C_O with added F near the a-HfO2/a-In2O3 interface (6.4 Å from interface 1 on the amorphous In2O3 side) was studied in DFT (r2SCAN) (remark: one site in one model; includes a wider rearrangement of the stack; a lower state of another sort isn't counted; an unsure charge correction; its depth differs with its charge; not checked against measurements), where its binding energy (positive if bound) relative to interstitial F 5.8 Å into the amorphous In2O3 (Fermi level at the VBM of amorphous In2O3) equals 0.89 eV, its binding energy (positive if bound) relative to interstitial F 5.8 Å into the amorphous In2O3 (Fermi level at mid-gap of amorphous In2O3) equals 0.89 eV and its binding energy (positive if bound) relative to interstitial F 5.8 Å into the amorphous In2O3 (Fermi level at the CBM of amorphous In2O3) equals 0.89 eV.
N on O's site next to Sc on Hf's site in HfO2 [Pca21] (charge +1, spin 1/2, on the O site with 3 Hf at a mean 2.10 Å, about C1 symmetry, nucleus: O with 1 N at 1.39 Å, 2 Hf at 2.20 to 2.41 Å and 1 Sc at 2.27 Å, 1.39 Å from the atom with the most spin) was studied in hybrid DFT (HSE06) (remark: the electron may be partly the host's own), where its net p spin on the atom (in its PAW sphere) equals 0.088 electrons.
Within harmonic transition-state theory on rev-vdW-DF2, the reaction TaHCp2(NH)* + H* → TaCp2(NH)* + H2* on N-terminated ε-TaN(10-11) (remark: this method missed its lab check on barriers; the barrier may be far too high, as the path may not begin at the reactant's lowest pose; the path's real top is probably higher; probably too high; only an estimate, as no saddle converged; a reactant or product has no intact minimum) is found to have a log10 of the forward rate constant in s⁻¹ (200 °C, per site at unit coverages) of -5.5, a log10 of the forward rate constant in s⁻¹ (300 °C, per site at unit coverages) of -1.6 and a log10 of the forward rate constant in s⁻¹ (400 °C, per site at unit coverages) of 1.1.
Cl adatom on Si-terminated TaSi2(10-12) at an Cl precoverage of 5.2 nm⁻² (slab area 1.53 × 10⁻¹⁴ cm² per cell) was studied in rev-vdW-DF2, where its net Bader charge on the adsorbate equals -0.73 e, its work function change on adsorption equals 0.19 eV and its highest harmonic wavenumber of the adsorbate equals 306 cm-1.
Within r²SCAN+rVV10, an N atom (in C6H18N3Ti; bonded to 2 C and Ti; one of 3 alike) of the adsorbed product of the step O-H* + Ti(NMe2)4 → O-Ti(NMe2)3* + HNMe2 on dimerized (100) face of Si0.5Ge0.5, each dimer carrying OH on its silicon atom and H on its germanium atom, with the OH groups zigzagging from side to side along the row (adsorbed at a surface density of 0.82 × 10¹⁴ per cm²) (remark: one random arrangement of the alloy; the product may have lower forms) is found to have a shortest bond length N-C of 1.44 Å, a longest bond length N-C of 1.45 Å, a bond length N-Ti of 1.89 Å and a height above the adsorbate-free surface's top heavy atom of 2.8 Å.
An O atom (bonded to 3 In; 3.93 Å from the defect) at an O vacancy (charge +2; the missing O was bonded to 4 In; nearest metals In at 2.0 Å, In at 2.5 Å, In at 2.9 Å, In at 3.0 Å and Zn at 3.2 Å) in amorphous In-Zn oxide (In:Zn = 5:1) was studied in HSE06 on r²SCAN geometries (remark: such values missed their lab check; a learned potential made the glass; includes a lasting rearrangement of the glass), where its quadrupole coupling C_Q of ¹⁷O equals 4.32 MHz.
The Si-Ti pair (Si_{Zr}–Ti_{Zr}) in monoclinic zirconium dioxide (charge +1, spin 1/2, about C1 symmetry, nucleus: Zr with 7 O at 2.04 to 2.27 Å, 2.24 Å from the atom with the most spin) was studied in PBEsol on HSE06 geometries (remark: a lower, rearranged state exists; the isotropic part is numerically unsure by about 3 MHz; the isotropic part lacks core polarization), where its isotropic ⁹¹Zr hyperfine coupling a equals 5.18 MHz.
Hf-O bond cleavage in the Hf(OH)3-OY(OH)2(H2O) cluster model of doped or mixed HfO2 by HCl in aqueous solution (explicit solvation by 3 extra waters, 1 molar etchant in preassociated form, bond from metal to entering group formed first) was studied in PBE0-D3(BJ)/SMD//B3LYP-D4 (remark: this method missed its lab check; the metal has fewer neighbors than in many solids, so may react far more easily than its film; the metal may hold too few waters; ωB97M-V's barriers on metals are below measured ones; forms with a further bridge, which can be much lower, were left out), where its log10 of the Eyring rate per bond in s⁻¹ (25 °C, 1 mol/L of preassociated etchant) equals 2.9.
Within DD-PBE0 on HSE06 geometries, La on Hf's site next to La on Zr's site in HfZrO4 [Pc] (polar orthorhombic phase, Hf and Zr in alternate (001) planes, charge -1, spin 1/2, about C1 symmetry, nucleus: La with 8 O at 2.22 to 3.00 Å, part of the defect, 6.36 Å from the atom with the most spin) (remark: this charge is never the stable one; the defect's images may have set the spin's place; the isotropic part lacks core polarization) is found to have an isotropic ¹³⁹La hyperfine coupling a of -0.55 MHz and an axial ¹³⁹La hyperfine coupling b (A∥ = a + 2b) of 0.10 MHz.
Within r²SCAN+rVV10, a Mg atom (in C5H5MgO3; bonded to C, and to 4 O of the surface) of the adsorbed product of the step O-Mg(C5H5)* + O3 → O-Mg(C5H5O3)* (earlier: MgCp2 binds at O-H and loses Cp as CpH) on (101) surface of α-cristobalite SiO2 with a single-silanol density of 4.9 nm⁻² (adsorbed at a surface density of 0.61 × 10¹⁴ per cm²) (remark: the product may have lower forms) is found to have a bond length Mg-C of 2.19 Å, a shortest bond length Mg-O (to the surface) of 1.90 Å, a longest bond length Mg-O (to the surface) of 2.33 Å and a height above the adsorbate-free surface's top heavy atom of 0.3 Å.
Within PBE0-D3(BJ) on r²SCAN+rVV10 geometries, the reaction Si-N + HBr → Si-Br + H-N of one molecule with one Si-N bond in amorphous SiBCN with 8% H (modelled as Si28B24N54C8H10) (at one 1.66 Å bond picked as typical, with the attacked Si bonded to 3 N and 1 C, and the leaving N to 1 B and 1 Si at an angle of 144° to the bond) (remark: the glass is a bond-switching model; this glass's gap and easiest reactions may be those of defects; the molecule splits at another bond first; the attacked bond doesn't fully break) is found to have a calculated gap of the cell at Γ (in the product) of 4.22 eV.
Rh on Al's site in alpha-Al2O3 [R-3c] (charge -1, spin 1/2, about C1 symmetry, nucleus: Rh with 6 O at 2.03 to 2.21 Å, part of the defect and with the most spin) was studied in PBEsol on HSE06 geometries, where its net spin on the atom (in its Voronoi cell) equals 0.717 electrons.
Within harmonic transition-state theory on r²SCAN+rVV10//rev-vdW-DF2, the bond scission of adsorbed CCCH2CHC(O)O that gives CCCH2CC(O)O* and H* on iridium (100) (remark: the same calculation in rev-vdW-DF2 missed its lab check on barriers) is found to have a log10 of the forward rate constant in s⁻¹ (200 °C) of 9.3, a log10 of the forward rate constant in s⁻¹ (300 °C) of 10.2, a log10 of the forward rate constant in s⁻¹ (400 °C) of 10.7 and a log10 of the backward rate constant in s⁻¹ (300 °C, per site at unit coverages) of 6.1.
Within harmonic transition-state theory on RPBE//rev-vdW-DF2, the reaction Zr(MeCp)2(CH3)* → Zr(MeCp)2* + CH3* on Al-terminated D023-ZrAl3(110) is found to have a log10 of the forward rate constant in s⁻¹ (200 °C) of 6.6, a log10 of the forward rate constant in s⁻¹ (300 °C) of 7.7, a log10 of the forward rate constant in s⁻¹ (400 °C) of 8.5 and a log10 of the backward rate constant in s⁻¹ (300 °C, per site at unit coverages) of 5.7.
Within DFT (r2SCAN), bromine trapped by the cobalt vacancy in cobalt monosilicide (CoSi) [P213, no. 198] (Br coordination: 7 Si + 6 Co) is found to have a shortest Br-Si distance of 2.41 Å, a shortest Br-Co distance of 2.52 Å and a distance of Br from the nearest ideal Co site (a vacated one) of 0.53 Å.
Within DFT (r2SCAN), the Be-Ti pair (Be_{Si}–Ti_{Si}) in 4H-silicon carbide (minimum-energy configuration at every charge state) (remark: the spin is unsure; not checked against measurements) is found to have a transition level above valence band (0/-1) of 0.27 eV, a pressure coefficient of the transition level's height above the valence band (0/-1) of 4 meV/GPa and a pressure coefficient of the transition level's depth below the conduction band (0/-1) of -2 meV/GPa.
Within harmonic transition-state theory on rev-vdW-DF2, Si2H6(a) → SiH3SiH2(a) + H(a) on Si-terminated Mo3Si(110) predosed to a coverage of 8.9 Cl atoms/nm² (slab area 1.35 × 10⁻¹⁴ cm² per cell) (remark: this method missed its lab check on clean surfaces' barriers; the layer rearranges into a higher form than its reference, and a lower one may exist; no saddle, and the path may rise further) is found to have a log10 of the backward rate constant in s⁻¹ (300 °C, per site at unit coverages) of 8.3 and a log10 of the reaction probability per collision from the gas (300 °C, if the layer doesn't block it) of -11.4.
Rh(cyclo[C(CH2)CHCHCHCH]) on O-precovered Rh(211), O coverage 5.6 nm⁻² (slab area 1.07 × 10⁻¹⁴ cm² per cell) was studied in r²SCAN+rVV10//rev-vdW-DF2 (remark: the same calculation in rev-vdW-DF2 missed its lab check on clean surfaces; an adsorbate's ring lies on the surface, and has nearly left its metal; the search may have missed a lower arrangement of the layer; the slab's lower magnetic state isn't used; it binds differently on the clean surface), where its change in adsorption energy from the clean surface (positive if weaker) equals 0.71 eV.
Within DFT (PBEsol), a freestanding 0.79-nm-thick (0001)-oriented thin film of cobalt (Co) [P63/mmc, no. 194] (4-atomic-layer slab, ordered O adsorption on the top side at a coverage of 9.6 × 10¹⁴ atoms/cm²) (remark: not checked against measurements) is found to have an adsorption energy per O atom (against ½ O2, negative if bound, without zero-point energy) of -2.50 eV.
Within rev-vdW-DF2, adsorbed SiHI3 on Co/Si-terminated CoSi2(110) (remark: this method missed its lab check on binding energies; some starts fell apart, so it may be short-lived) is found to have a harmonic free energy of adsorption at 10 Pa (200 °C) of 0.26 eV, a harmonic free energy of adsorption at 10 Pa (300 °C) of 0.53 eV and a harmonic free energy of adsorption at 10 Pa (400 °C) of 0.80 eV.
Within HSE06 on r²SCAN geometries, an O atom (bonded to 1 In and 3 Zn; 2.99 Å from the defect) at an O vacancy holding one H (charge +1; as H on metal; the missing O was bonded to 1 In and 2 Zn; nearest metals Zn at 1.7 Å, Zn at 1.9 Å, In at 2.2 Å, Zn at 3.3 Å and Zn at 3.5 Å) in amorphous In-Zn-O with In:Zn = 1:1 (remark: such values missed their lab check; a learned potential made the glass) is found to have a quadrupole coupling C_Q of ¹⁷O of -2.18 MHz.
Within rev-vdW-DF2, the MoNBr(a) + H(a) → MoN(a) + HBr(a) step on a β-Mo2N(001) slab with both Mo and N in the terminating layer (remark: this method missed its lab check; the path's real top is probably higher; only an estimate, as no saddle converged; the top lies below the separated reactants or products) is found to have an activation barrier from the separately adsorbed reactants of 2.58 eV.
The N-vacancy pair (N_{O}–V_{O}) in wurtzite zinc(II) oxide (charge +2, Cs symmetry, local vibrational mode: the only one) was studied in DFT (r2SCAN) (remark: its lab check passed, but had no case like this), where its isotope shift of the harmonic wavenumber (¹⁵N in place of ¹⁴N at the defect's N) equals -19.7 cm-1.
The B-B pair (B_{Al}–B_{Al}) in wurtzite aluminum nitride [P63mc, no. 186] (charge +1, C1 symmetry, local vibrational mode: the highest of 2) was studied in HSE06 at r²SCAN's lattice, where its harmonic wavenumber equals 995 cm-1.